We ran PBEsol on HSE06 geometries on a nitrogen dopant on an oxygen site neighboring a nitrogen dopant on an oxygen site in rutile tin dioxide (space group P4₂/mnm, tetragonal) (charge -1, spin 1/2, about Cs symmetry, nucleus: Sn with 5 O at 2.05 to 2.08 Å and 1 N at 2.11 Å, 2.11 Å from the atom with the most spin, mean of 2 alike) and found that its net spin on the atom (in its Voronoi cell) is -0.004 electrons. We ran DD-PBE0 on HSE06 geometries on Ni on Zr's site in monoclinic ZrO2 (space group P21/c) (charge -2, spin 1, about C1 symmetry, nucleus: Zr with 7 O at 1.97 to 2.33 Å, 3.8 Å from the atom with the most spin) and found that its net spin on the atom (in its Voronoi cell) is 0.005 electrons. When interstitial Ir in 4H-SiC (space group P63mc) (4H polytype, charge +2, spin 1/2, about Cs symmetry, nucleus: Si with 4 C at 1.76 to 2.04 Å and 1 Ir at 2.18 Å, 2.18 Å from the atom with the most spin) is calculated with HSE06 (remark: this charge is never the stable one; sensitive to the k-mesh), the net spin on the atom (in its Voronoi cell) is 0.031 electrons, the net s spin on the atom (in its PAW sphere) is 0.001 electrons, the net p spin on the atom (in its PAW sphere) is 0.018 electrons and the net d spin on the atom (in its PAW sphere) is -0.001 electrons. When a titanium dopant on a hafnium site neighboring a carbon dopant on an oxygen site in HZO (HfZrO₄) (space group Pc, monoclinic) (polar orthorhombic phase, Hf and Zr in alternate (001) planes, charge -1, spin 1/2, on the O site with 2 Hf and 1 Zr at a mean 2.11 Å, about C1 symmetry, nucleus: Ti with 1 C at 1.90 Å and 6 O at 2.06 to 2.42 Å, part of the defect, 1.9 Å from the atom with the most spin) is calculated with HSE06 (remark: this charge is never the stable one), the net spin on the atom (in its Voronoi cell) is 0.089 electrons, the net s spin on the atom (in its PAW sphere) is 0.001 electrons, the net p spin on the atom (in its PAW sphere) is 0.003 electrons and the net d spin on the atom (in its PAW sphere) is 0.080 electrons. We ran PBEsol on HSE06 geometries on a substitutional tellurium atom neighboring a substitutional boron atom in silicon-I (charge 0, spin 1/2, about Cs symmetry, nucleus: Si with 3 Si at 2.33 to 2.34 Å and 1 Te at 2.66 Å, with the most spin, mean of 2 alike) (remark: the cell is far too small for this state; sensitive to the k-mesh) and found that its net spin on the atom (in its Voronoi cell) is 0.068 electrons. We ran DD-PBE0 on HSE06 geometries on a manganese dopant on a gallium site neighboring a boron dopant on a gallium site in wurtzite gallium nitride (charge +1, spin 3/2, about C1 symmetry, nucleus: Mn with 4 N at 1.87 to 1.94 Å, part of the defect and with the most spin) and found that its net spin on the atom (in its Voronoi cell) is 3.042 electrons. We ran HSE06 on a niobium dopant on a gallium site in zinc-blende gallium phosphide (charge +1, spin 1/2, about D2d symmetry, nucleus: P with 4 Ga at 2.35 to 2.36 Å, 4.55 Å from the atom with the most spin, mean of 4 alike) and found that its net spin on the atom (in its Voronoi cell) is 0.002 electrons and its net p spin on the atom (in its PAW sphere) is 0.001 electrons. When a phosphorus dopant on a silicon site neighboring an aluminum dopant on a silicon site in hafnon (hafnium silicate) (charge +1, spin 1/2, about Cs symmetry, nucleus: Al with 4 O at 1.70 to 1.81 Å, part of the defect, 1.81 Å from the atom with the most spin) is calculated with PBEsol on HSE06 geometries, the net spin on the atom (in its Voronoi cell) is -0.005 electrons. We ran r2SCAN on HSE06 geometries on a substitutional sulfur atom in carbon (C) (space group Fd-3m, cubic) (charge +1, spin 1/2, about C3v symmetry, nucleus: C with 3 C at 1.52 to 1.54 Å and 1 S at 1.69 Å, 1.69 Å from the atom with the most spin, mean of 3 alike) and found that its net spin on the atom (in its Voronoi cell) is 0.051 electrons. When In on Hf's site next to S on O's site in monoclinic HfO2 (space group P21/c) (charge 0, spin 1/2, on the O site with 3 Hf at a mean 2.08 Å, about C1 symmetry, nucleus: Hf with 6 O at 2.04 to 2.22 Å and 1 S at 2.84 Å, 2.84 Å from the atom with the most spin) is calculated with PBEsol on HSE06 geometries (remark: this charge is never the stable one), the net spin on the atom (in its Voronoi cell) is 0.032 electrons. When Zr on La's site next to a vacancy of O in hexagonal La2O3 (space group P-3m1) (charge 0, spin 1/2, on the O site with 4 La at a mean 2.39 Å, about Cs symmetry, nucleus: La with 7 O at 2.37 to 2.77 Å, 5.04 Å from the atom with the most spin) is calculated with r2SCAN on HSE06 geometries (remark: this charge is never the stable one), the net spin on the atom (in its Voronoi cell) is 0.037 electrons. When Al on Si's site next to O on N's site in Si2N2O (space group Cmc21) (charge +1, spin 1/2, about C1 symmetry, nucleus: Si with 1 O at 1.60 Å and 3 N at 1.70 to 1.76 Å, 1.76 Å from the atom with the most spin) is calculated with PBEsol on HSE06 geometries, the net spin on the atom (in its Voronoi cell) is -0.003 electrons. We ran PBEsol on HSE06 geometries on a tin dopant on a silicon site neighboring a phosphorus dopant on a silicon site in low quartz (silica) (charge 0, spin 1/2, about C1 symmetry, nucleus: Sn with 4 O at 1.96 to 2.17 Å, part of the defect and with the most spin) and found that its net spin on the atom (in its Voronoi cell) is 0.438 electrons. We ran HSE06 on Ga on As's site next to N on As's site in zinc-blende GaAs (space group F-43m) (charge 0, spin 1, about Cs symmetry, nucleus: Ga with 3 As at 2.46 to 2.47 Å and 1 Ga at 2.48 Å, 2.48 Å from the atom with the most spin) (remark: the ground state is unsure) and found that its net spin on the atom (in its Voronoi cell) is 0.082 electrons, its net s spin on the atom (in its PAW sphere) is 0.012 electrons, its net p spin on the atom (in its PAW sphere) is 0.048 electrons and its net d spin on the atom (in its PAW sphere) is 0.012 electrons. When an interstitial hydrogen atom neighboring a tin dopant on a germanium site in zinc-blende SiGe (an ordered alloy, charge 0, spin 1/2, about C3v symmetry, nucleus: Si with 4 Ge at 2.40 to 2.41 Å and 1 H at 2.53 Å, 5.93 Å from the atom with the most spin, mean of 3 alike) is calculated with r2SCAN on HSE06 geometries (remark: this charge is never the stable one; sensitive to the k-mesh), the net spin on the atom (in its Voronoi cell) is 0.023 electrons. We ran r2SCAN on HSE06 geometries on an interstitial rhodium atom in corundum (aluminum oxide) (charge +1, spin 1, about S6 symmetry, nucleus: Rh with 6 O at 2.15 Å and 2 Al at 2.24 Å, part of the defect and with the most spin) and found that its net spin on the atom (in its Voronoi cell) is 1.482 electrons. We ran r2SCAN on HSE06 geometries on Mn on Ge's site in diamond-cubic Ge (space group Fd-3m) (at the measured lattice, charge -2, spin 5/2, about Td symmetry, nucleus: Ge with 4 Ge at 2.44 to 2.45 Å, 6.19 Å from the atom with the most spin, mean of 12 alike) and found that its net spin on the atom (in its Voronoi cell) is 0.012 electrons. When an interstitial hydrogen atom neighboring a zirconium dopant on an aluminum site in 2H-aluminum nitride (charge +1, spin 1/2, about Cs symmetry, nucleus: Zr with 5 N at 2.04 to 2.90 Å and 1 H at 2.09 Å, part of the defect, 2.09 Å from the atom with the most spin) is calculated with r2SCAN on HSE06 geometries (remark: this charge is never the stable one), the net spin on the atom (in its Voronoi cell) is 0.018 electrons. When an osmium dopant on a magnesium site in B1 magnesium oxide (charge +2, spin 1, about D4h symmetry, nucleus: Os with 6 O at 1.98 to 2.05 Å, part of the defect and with the most spin) is calculated with r2SCAN on HSE06 geometries, the net spin on the atom (in its Voronoi cell) is 1.422 electrons. When a silver dopant on a silicon site in β-silicon nitride (charge +1, spin 2, about Cs symmetry, nucleus: Si with 4 N at 1.71 to 1.76 Å, 1.76 Å from the atom with the most spin, the lower in axial coupling's size of 2 such) is calculated with PBEsol on HSE06 geometries (remark: the ground state is unsure), the net spin on the atom (in its Voronoi cell) is 0.010 electrons.